Calculations on a surface Ni atom (bonded to 5 Si, and to Mg of the adsorbate; 0.1 Å below the adsorbate-free surface's top heavy atom) beside intact adsorbed MgCp2 on clean (010) face of orthorhombic NiSi (Pnma, shortest axis b) (coverage 0.89 per nm²) with r2SCAN+rVV10 (remark: the thin slab distorts; the surface is metastable, as it has a lower form; partly dissociated, with a bond stretched by over 18%; at best metastable, as a reacted form is lower) yield a shortest Ni–Si bond length of 2.27 angstrom, a longest Ni–Si bond length of 2.64 angstrom and a distance from surface Ni to the bonded Mg atom of the adsorbate of 2.65 angstrom.
Calculations on an O atom (bonded to 2 Ga and 1 Zn; 2.88 Å from the defect) at an O vacancy (charge 0; the missing O was bonded to 3 Ga; nearest metals Ga at 1.4 Å, Ga at 1.6 Å, Ga at 2.3 Å, Zn at 3.2 Å and Ga at 3.3 Å) in amorphous Ga-Zn oxide (Ga:Zn = 2:1) with HSE06 on r2SCAN geometries (remark: such values missed their lab check; a learned potential made the glass) yield a ¹⁷O quadrupole coupling constant (C_Q) of 5.53 MHz.
Calculations on Al-terminated Al3Ti(110) with one Al atom in the surface plane replaced by S with rev-vdW-DF2 (remark: this method missed its lab check on pure metals; reference state: not fully relaxed) yield a segregation energy relative to the equivalent site 5.4 Å below the surface (negative if this site is favored) of -1.17 eV.
With HSE06 on r2SCAN geometries, we obtain for a Zn atom (bonded to 4 O at 1.91 to 2.11 Å) in amorphous 1:3:2 indium-gallium-zinc oxide (defect-free, quenched sample 5) (remark: such values missed their lab check; a learned potential made the glass) a QCC C_Q for Zn-67 of 23.9 MHz.
With rev-vdW-DF2//r2SCAN+rVV10, we obtain for the reaction SiMe3(NMe2) → SiC4H12N* + CH3* (SiMe3(NMe2) = (dimethylamino)trimethylsilane) on bare WC(0001), ending in W (0.88 nm² cell) (remark: not checked against measurements) a ΔEr for forming the adsorbed products from the non-interacting reactants, with the surface annealed of -2.81 eV.
With HSE06, we obtain for Sc-site Mo in cubic O3Sc2 (#206) (on the 8a site with 6 O neighbours at a mean 2.12 Å) (remark: less sure for a partly filled d or f shell; the host's gap may be too narrow) a (3+/2+) CTL above the VBM of 1.82 eV, a (3+/2+) CTL below the CBM of 3.89 eV, a (2+/1+) CTL above the VBM of 2.54 eV, a (2+/1+) CTL below the CBM of 3.18 eV, a (1+/0) CTL above the VBM of 3.21 eV and a (1+/0) CTL below the CBM of 2.50 eV.
With binary-encounter-Bethe (BEB) theory on Hartree-Fock orbitals with an ωB97M-V threshold, we obtain for gaseous InMe2(NCO) (name: (isocyanato)dimethylindium) (remark: not checked against measurements) a total electron-impact ionization cross section at 70 eV of 13.5 Å², a total electron-impact ionization cross section at 100 eV of 13.5 Å², a total electron-impact ionization cross section at 200 eV of 11.3 Å², a total electron-impact ionization cross section at 500 eV of 6.91 Å² and a total electron-impact ionization cross section at 1000 eV of 4.28 Å².
With HSE06 ΔSCF on r2SCAN geometries, we obtain for an O atom (neighbours Ga at 1.89 Å (which has 4 O), Ga at 1.91 Å (4 O), Zn at 2.06 Å (5 O), Zn at 2.11 Å (4 O)) in amorphous In-Ga-Zn oxide (In:Ga:Zn = 1:3:6) (defect-free, quenched sample 1) (remark: not checked against measurements; a learned potential made the glass) a core-electron binding energy shift ΔCEBE of O 1s from the O mean in the defect-free film of 0.60 eV.
With PBE0-D3(BJ)//ωB97X-D3(BJ), we obtain for gaseous MoSF4 (name: tetrafluorosulfidomolybdenum) (remark: not checked against measurements) a vertical ionisation energy (VIE) of 11.87 eV, a first adiabatic ionization energy (cation relaxes to a rearranged structure) of 10.82 eV, an E(neutral) − E(anion) with both at the neutral equilibrium geometry of 2.71 eV, an adiabatic electron affinity (AEA) of 3.18 eV and a vertical photodetachment energy of the anion of 3.58 eV.
With r2SCAN+rVV10, we obtain for the reaction O-H* + HfCl4 → O-HfCl3* + HCl (first ligand exchange) on α-cristobalite SiO2(101) with 2.4 OSiMe3 and 2.4 OH per nm² (1.63 nm² cell) (remark: not checked against measurements) a precursor-state adsorption energy before reaction (negative = bound) of -0.97 eV, a reaction energy after desorption of the gaseous product, relative to the separated reactants of -0.13 eV, an E_rxn with the gaseous product still adsorbed, relative to the separated reactants of -0.58 eV and a product desorption energy of 0.45 eV.
Calculations on the gas-phase reaction WF2(OH)4 → WF2(OH)3 + OH with a collision-limit estimate on CCSD(T)//PBE0-D3(BJ) (remark: not checked against measurements) yield an upper-bound log10 k(p→∞) at 200 °C, with k in s⁻¹ of -20.5, an upper-bound log10 k(p→∞) at 300 °C, with k in s⁻¹ of -13.8 and an upper-bound log10 k(p→∞) at 400 °C, with k in s⁻¹ of -9.1.
With TASK on r2SCAN+rVV10 geometries, we obtain for t-BaTiO3(001) (space group P4mm) between Ir-terminated IrAl(001) electrodes in short circuit (16 cation planes thick, ending in TiO2 below and BaO above, CsCl-type IrAl strained to fit the film, abrupt single-domain model) (remark: not checked against measurements; the electrode is strained by up to 6.2%; carriers spilled into the film in r2SCAN+rVV10, so barriers and fields reflect a pinned band edge, not the interface) an up-minus-down polarization difference in n-type SBH, averaged over both electrodes of 0.83 eV.
Calculations on an O atom (bonded to 4 In; 2.85 Å from the defect) at an O vacancy holding one H (charge +1; as H on metal; the missing O was bonded to 3 In; nearest metals In at 2.0 Å, In at 2.1 Å, In at 2.2 Å, In at 3.2 Å and Ga at 3.6 Å) in amorphous 3:1:1 indium-gallium-zinc oxide with r2SCAN (remark: such values missed their lab check; a learned potential made the glass) yield a ¹⁷O quadrupole coupling constant (C_Q) of 2.18 MHz and a η (EFG) of 0.59.
Calculations on tetragonal Cu2Ge2Y (#139) (r2SCAN structure) with PBEsol + Boltzmann transport with a constant relaxation time (remark: the same calculation in r2SCAN missed its lab check on Hall coefficients for a constant mean free path) yield an ordinary RH at 295 K (H ∥ a, low-field limit, negative if electron-like) of 1.61 ×10⁻¹⁰ m³/C, a 295 K low-field ordinary Hall coefficient (B along c, electrons negative, holes positive) of 0.577 ×10⁻¹⁰ m³/C and an ordinary Hall coefficient R0 in the weak-field limit at 295 K, averaged over directions (negative for electron-like carriers) of 1.26 ×10⁻¹⁰ m³/C.
Calculations on gaseous In(CH2SiMe3)Cl2 (name: dichloro(trimethylsilylmethyl)indium) with ωB97M-V//ωB97X-D3(BJ) yield an In 5p character of the excess-electron orbital in the relaxed anion of 33 %, an In 5s character of the excess-electron orbital in the relaxed anion of 30 %, a Cl 3p character of the excess-electron orbital in the relaxed anion of 14 %, a C 2p character of the excess-electron orbital in the relaxed anion of 12 %, a proportion of the added electron's orbital lying outside the occupied shells of the free atoms at the optimized anion geometry of 6 % and an rms radius of the anion orbital holding the extra electron after geometry relaxation of 2.2 angstrom.
Calculations on orthorhombic Ir3Lu2Si5 (#72) (r2SCAN structure, axes c < a < b) with LAK + Boltzmann transport with a constant mean free path (remark: the same calculation in r2SCAN missed its lab check) yield an ordinary RH at 295 K (H ∥ a, low-field limit, negative if electron-like) of 8.17 ×10⁻¹⁰ m³/C, a low-field Hall coefficient R0 for H ∥ b at T = 295 K of -0.603 ×10⁻¹⁰ m³/C, a 295 K low-field ordinary Hall coefficient (B along c, electrons negative, holes positive) of 4.10 ×10⁻¹⁰ m³/C and an ordinary Hall coefficient R0 in the weak-field limit at 295 K, averaged over directions (negative for electron-like carriers) of 3.89 ×10⁻¹⁰ m³/C.
Calculations on the H-S pair, with H interstitial and S substituting off-center for Al, in cubic Al (#225) (108-site supercell) with r2SCAN (remark: not checked against measurements; may include binding to the vacancy beside S; only an order of magnitude, with no vibrational entropy) yield a base-10 logarithm of the mass-action constant for pair formation at 100 °C (dilute solution, concentrations per host atom) of 5.3 and a base-10 logarithm of the mass-action constant for pair formation at 400 °C (dilute solution, concentrations per host atom) of 2.8.
Calculations on O-site C complexed with Hf-site Zr in m-HfO2 (charge +3, at a 3-fold site of O, C1 symmetry, local vibrational mode: the 2nd highest of 2, mainly a stretch of O-C) with PBEsol at r2SCAN's lattice (remark: its lab check passed, but had no case like this) yield a harmonic frequency of 950 cm-1.
Calculations on an In atom (bonded to 5 O at 2.05 to 2.22 Å) in a-InGaO (In:Ga = 1:1) (defect-free, quenched sample 4) with r2SCAN (remark: such values missed their lab check, which had only other elements; a learned potential made the glass) yield a ¹¹⁵In C_Q of 237 MHz and a η (EFG) of 0.24.
Calculations on an isolated pair of neutral B and Ni atoms (lowest electronic state found) with scalar-relativistic r2SCAN yield a HOMO eigenvalue at an interatomic distance of 0.35 Å of -4.92 eV, a HOMO eigenvalue at an interatomic distance of 0.4 Å of -4.89 eV, a HOMO eigenvalue at an interatomic distance of 0.45 Å of -4.84 eV, a HOMO eigenvalue at an interatomic distance of 0.5 Å of -4.79 eV, a HOMO eigenvalue at an interatomic distance of 0.6 Å of -4.19 eV and a HOMO eigenvalue at an interatomic distance of 0.7 Å of -3.73 eV.
Calculations on the reaction Al(CH3)3F* → Al(CH3)2F* + CH3* on Rh(111) with harmonic transition-state theory on optB88-vdW//rev-vdW-DF2 (remark: the same calculation in rev-vdW-DF2 missed its lab check on barriers; the path may not begin at the reactant's pose; DFT didn't follow the whole path) yield a log₁₀(k_−1/s⁻¹), reverse step, per site with θ = 1 for each reacting adsorbate, T = 300 °C of 0.0.
With CCSD(T)//ωB97X-D3(BJ), we obtain for the gas-phase dissociative ionization e⁻ + TaCl(NMe2) → Ta(NMe2) + Cl⁺ + 2 e⁻ (remark: not checked against measurements; a ground state's spin is unsure) a 0 K thermochemical threshold energy of 17.91 eV.
With RPBE//rev-vdW-DF2, we obtain for CH* decomposition to C* and H* over oxygen-covered Mo(110) (10.7 O adatoms per nm²) (1.12 nm² cell) (remark: the layer rearranges into a lower form than its reference; the layer has a lower arrangement that the search missed; the layer rearranges into a higher form than its reference, and a lower one may exist) an Ea of the reverse step, with the products adsorbed apart as the reference of 1.13 eV.
Calculations on InGaZnO4 (R3m) with [Si_In] = 7.7×10²⁰ cm⁻³ (6.25% of all In sites) (crystal with Ga and Zn in separate layers, periodic array of neutral dopants, at the undoped r2SCAN lattice, no spin-orbit coupling) with r2SCAN (remark: not checked against measurements) yield a Fermi energy measured from the bottom of the conduction band of 0.995 eV.
With DD-PBE0 on HSE06 geometries, we obtain for a missing Ga atom complexed with a missing P atom in zinc-blende GaP (#216) (charge -3, spin 1/2, about Cs symmetry) a net unpaired spin on all gallium atoms combined of 0.64 electrons and a net unpaired spin on all phosphorus atoms combined of 0.36 electrons.
With PBEsol, we obtain for tetragonal Ca5Si3 (#140) (r2SCAN structure) (remark: the structure isn't fully relaxed) an a-axis ρ₀λ figure of merit in the constant-mean-free-path approximation of 91.8 ×10⁻¹⁶ Ω m², a (ρ₀λ)_c, constant mean free path of 103 ×10⁻¹⁶ Ω m² and a resistivity times electron mean free path (same λ for all states, from the directional mean of the conductivity) of 95.2 ×10⁻¹⁶ Ω m².
Calculations on O-site F in zircon (O4SiZr) (charge +1) with r2SCAN yield an average Bader charge of 2 O atoms 2.8 Å from the defect center of -1.48 e, an average Bader charge of 2 O atoms 2.9 Å from the defect center of -1.48 e, an average Bader charge of 2 O atoms 3.1 Å from the defect center of -1.48 e, a q_Bader(Si) for one atom 3.2 Å from the defect center of 3.19 e, a q_Bader(O) for one atom 3.3 Å from the defect center of -1.49 e and a q_Bader(O) for one atom 4.2 Å from the defect center of -1.46 e.
Calculations on an O atom (bonded to 3 In and 1 Zn; 3.57 Å from the defect) at interstitial H (charge -1; as a hydroxyl; nearest metals In at 2.7 Å, In at 2.7 Å, In at 2.9 Å, In at 3.1 Å and Zn at 3.1 Å) in a-InZnO (In:Zn = 1:1) with LAK on r2SCAN geometries (remark: such values missed their lab check; a learned potential made the glass; it may ionize in a larger cell; metals trap two of the electrons, and in HSE06 such forms are almost never as stable as charge +1; includes a lasting rearrangement of the glass) yield a ¹⁷O quadrupole coupling constant (C_Q) of 1.76 MHz.
With HSE06 on r2SCAN+rVV10 geometries, we obtain for ZrO2:Sc (Pca2₁, 6.25% cation-site substitution, 1.56% of O sites vacant for charge balance) (clamped to the polar phase's (111) plane at -3% biaxial strain, in its own lowest orientation, one quasi-random Zr30Sc2O63 cell) (remark: not checked against measurements) a calculated bandgap (counting any defect levels) of 4.88 eV.
With HISS, we obtain for the O-site N dopant in amorphous InGaZnO (In/Ga/Zn = 4/2/3) (at an O site originally bonded to Ga at 1.85 Å, Zn at 1.87 Å, In at 2.14 Å) (remark: a learned potential made the glass; not checked against measurements, and a related check on crystals missed; one site in one model) a (1+/1-) CTL below the CBM of 1.02 eV and a (1+/1-) CTL above the VBM of 1.95 eV.
With ωB97M-V//ωB97X-D3(BJ), we obtain for the gas-phase dissociative ionization e⁻ + GeMe3(NHMe) → GeMe2(NHMe) + CH3⁺ + 2 e⁻ (remark: not checked against measurements) a 0 K thermochemical threshold energy of 13.05 eV.
Calculations on gaseous Mo(PF3) (name: (trifluorophosphine)molybdenum) with ωB97M-V//ωB97X-D3(BJ) (remark: a ground state's spin is unsure; spin-contaminated) yield a Mo 5s character of the excess-electron orbital in the relaxed anion of 80 %, a proportion of the added electron's orbital lying outside the occupied shells of the free atoms at the optimized anion geometry of 14 % and an rms radius of the anion orbital holding the extra electron after geometry relaxation of 2.6 angstrom.